Calculated properties

crystal, symmetry, system, method, remark, result
reaction Co(Cp)* → Co* + (Cp)* on Co(0001), -, -, optB88-vdW//rev-vdW-DF2, this method puts whole depositions too far uphill, ΔE_rxn (species adsorbed separately) 0.24 eV
reaction (Cp)* → CHCHCHCHCH* on Al-terminated θ-CuAl2(001), -, -, harmonic transition-state theory on rev-vdW-DF2, this method missed its lab check on barriers, "200 °C forward rate constant, log10(k/s⁻¹) -2.7; 300 °C forward rate constant, log10(k/s⁻¹) -0.2; 400 °C forward rate constant, log10(k/s⁻¹) 1.7; log10(k_rev/s⁻¹) at 300 °C 1.1"
MoO2Cl2* → MoOCl2* + O* on Mo(110) already carrying 23.2 × 10¹⁴ B adatoms/cm², -, slab area 1.12 × 10⁻¹⁴ cm² per cell, RPBE//rev-vdW-DF2, -, "activation energy from the adsorbed reactant 0.36 eV; apparent activation energy relative to the gas-phase reactant -0.12 eV; change in transition-state energy from the clean surface, with both energies relative to the gas 2.69 eV"
SiHOC(CH3)(CHC(CH3)(O))/Ru(10-15), -, -, rev-vdW-DF2, "this method missed its lab check; a bond is so stretched that an adsorbate may be little more than its pieces; some starts fell apart, so it may be short-lived", "formation energy (gas-phase reference states: CH4, H2O, SiH4, H2) 0.86 eV"
amorphous ternary oxide containing indium and gallium in a mole ratio of 3 to 1, -, "O atom (bonded to 2 In and 1 Ga; 2.96 Å from the defect) at an O vacancy holding one H (charge +1; as H on metal; the missing O was bonded to 2 In and 1 Ga; nearest metals Ga at 1.8 Å, In at 2.6 Å, In at 2.6 Å, Ga at 2.9 Å and In at 3.6 Å)", HSE06 on r2SCAN geometries, such values missed their lab check; a learned potential made the glass, ¹⁷O quadrupole coupling C_Q (eQV_zz/h) 3.93 MHz
InGaZnO4 in a low-density amorphous state at 5.24 g/cm³, -, "O atom (bonded to 2 In and 2 Zn; 3.54 Å from the defect) at an O vacancy (charge 0; the missing O was bonded to 2 In and 1 Zn; nearest metals In at 1.6 Å, In at 1.7 Å, Zn at 2.2 Å, Ga at 3.2 Å and Zn at 3.3 Å)", HSE06 on r2SCAN geometries, such values missed their lab check; a learned potential made the glass, ¹⁷O quadrupole coupling C_Q (eQV_zz/h) -1.98 MHz
Si0.5Ge0.5(100) (2×1) reconstruction with one H on each atom of the dimers, -, "etch step (*Ge)2(*SiH)GeH + H2O(g) + H2O(g) → (*Ge)2(*SiH)Ge(OH) + H2(g) + H2O(g) (H2O replacing H, with a second H2O as the proton's relay), periodic surface cell, 1.22 nm² in area", rev-vdW-DF2//r2SCAN+rVV10, not checked against measurements; one random arrangement of the alloy, "co-adsorption energy of both molecules before reaction (negative if bound) -0.54 eV; ΔE_rxn (separated reactants → separated products) -0.03 eV; energy change from the separated reactants to the products as adsorbed, desorption not included -0.55 eV; combined desorption energy of the two gas-phase products 0.51 eV"
m-hafnium oxide, -, "Fe interstitial (Fe_{i}), charge +2, spin 2, about Ci symmetry, nucleus: O with 1 Fe at 1.98 Å and 3 Hf at 2.11 to 2.21 Å, 1.98 Å from the atom with the most spin, mean of 2 alike", DFT-HSE06, -, net p-electron spin within the atom's projector augmented-wave sphere 0.059 electrons
"the aqueous conversion of [Sr(NO3)(H2O)8]⁺ (capped square antiprismatic, singlet, ligand bound by 1 O) to [Sr(NO3)(H2O)7]⁺ (tricapped trigonal prismatic, singlet, ligand bound by 2 O)", -, "balanced by liquid water; ligand, in any protonation state: nitrate", LC-ωPBE-D3(BJ)/SMD//B3LYP-D4 with no outer waters, not checked against measurements, ΔG° at 25 °C -20.1 kJ/mol
isolated neutral P–Ga atom pair, -, "collision: head-on, energy: CM frame, electronic state: lowest found", scalar-relativistic MP2, not checked against measurements, distance of closest approach at 1 eV 1.680 Å; distance of closest approach at 3 eV 1.585 Å; distance of closest approach at 10 eV 1.406 Å; distance of closest approach at 30 eV 1.180 Å; distance of closest approach at 100 eV 0.907 Å; distance of closest approach at 300 eV 0.694 Å
the gas-phase dissociative electron attachment e⁻ + CoF → Co⁻ + F, -, -, PBE0-D3(BJ)//ωB97X-D3(BJ), not checked against measurements; a ground state's spin is unsure, thermodynamic threshold (T = 0 K) 3.66 eV
cobalt disilicide, Fm-3m, Mg incorporated on the Si sublattice (Mg_{Si}), r2SCAN + defect scattering theory, not checked against measurements, residual resistivity per atomic percent in the dilute limit 7.64 μΩ cm per at.%
"cation-anion co-doped bulk GaN in the graphite-like hexagonal phase (sheets held planar, Zn replacing 4.17% of cations and O replacing 4.17% of anions)", -, "zero stress, one Ga46Zn2N46O2 special quasirandom structure (SQS)", DFT (LDA), not checked against measurements, energy referenced to the wurtzite polymorph 460.1 meV per formula unit
tetragonal (P42/nmc) ZrO2, -, "clamped to the polar phase's (111) plane at -3% biaxial strain, in its own lowest orientation", r2SCAN+rVV10, "not checked against measurements; the tetragonal cell is distorted, and is tetragonal only on average", direction-averaged optical permittivity 4.88
the reaction Ni(CH2CHCH2)(Cp)* → Ni(CH2CHCH2)* + (Cp)* on Ni/Si-terminated NiSi(111) precovered with 13.0 Si per nm², -, 1.16 nm² cell, harmonic transition-state theory on r2SCAN+rVV10//rev-vdW-DF2, the same calculation in rev-vdW-DF2 missed its lab check on clean surfaces' barriers; DFT didn't follow the whole path, "200 °C forward rate constant, log10(k/s⁻¹) 4.1; 300 °C forward rate constant, log10(k/s⁻¹) 5.8; 400 °C forward rate constant, log10(k/s⁻¹) 7.0; base-10 logarithm of the per-site reverse rate constant in s⁻¹ at 300 °C and unit coverages -12.3; reactive sticking coefficient at 300 °C (log10) -7.5"
dimerized Si(100)-(2×1) surface saturated with one H atom per dimer atom, -, "reaction BuPO3H2 → O2P(OH)Bu* + H* (by O-H scission, opening one of the surface's Si-Si bonds; BuPO3H2 = butylphosphonic acid), 1.18 nm² of surface per supercell", rev-vdW-DF2//r2SCAN+rVV10, r2SCAN+rVV10 missed its lab check on barriers; a lower path may exist, barrier height measured from the adsorbed state 1.05 eV; transition-state energy relative to the separated reactants 0.40 eV